Simulation summary

Tl<sub>3</sub>F<sub>5</sub> in Pnma, orthorhombic / r²SCAN / mass density 8.38 g cm⁻³ / decomposition energy (negative if stable) -23 meV per atom / E<sub>coh</sub> per atom 3.34 eV per atom
sodium stannate (Na<sub>2</sub>SnO<sub>3</sub>) in C2/c, monoclinic / HSE06 / cell volume per atom 12 A^3/atom
wurtzite-derived zinc titanium nitride / HSE06 / computed band gap 3.5 eV
Cd<sub>2</sub>ZnSe<sub>2</sub>S in Cmc2<sub>1</sub>, orthorhombic, (010) facet / r²SCAN+rVV10 / surface energy γ 0.5 J/m^2
TaMnAl in Imma, (121) surface / r²SCAN (remark: on (121), O next to Mn and Ta, H to Ta) / dissociation barrier of adsorbed H<sub>2</sub>O (r2SCAN) 0.56 eV / r2SCAN transition-state energy for H<sub>2</sub>O dissociation -0.513 eV
TiGeO4 in P-421m, (110) surface / r²SCAN / surface energy γ 0.8 J/m^2
La11ScAu12Bi16 in P-4 / PBEsol / cell volume per atom 27 A^3/atom
SrSCl in Immm, orthorhombic / r²SCAN+rVV10 / magnetic moment per atom 0.0 μ_B/atom
La<sub>3</sub>Pd<sub>7</sub>Ge<sub>4</sub> in Immm, orthorhombic / r²SCAN / G 37 GPa / modulus of elasticity 100 GPa
InTi3N2 in P63/mmc / r²SCAN / elongation of the equilibrium morphology 1.21 / flatness of the equilibrium crystal habit 1 / fraction of the Wulff shape covered by the predominant {hkl} family 40 % / Wulff-shape surface energy Σγ_hkl A<sub>hkl</sub>/ΣA_hkl 1.72 J/m^2 / E<sub>form</sub> (5 nm NP) -1.276 eV per atom / Wulff shape sphericity Ψ 0.93
LiTaPd<sub>6</sub> in P4/mmm, tetragonal, (001) facet / the study of adsorption in the RPA (on RPBE's orbitals and structures) / RPA energy of CO bound to a single surface atom minus that at its lowest-energy other site 0.10 eV / ΔE<sub>RPA</sub> (top − best non-top site) for H adsorption 0.39 eV
Zr<sub>8</sub>O<sub>2</sub>N<sub>3</sub> in R-3m, rhombohedral / r²SCAN / computed band gap 0.0 eV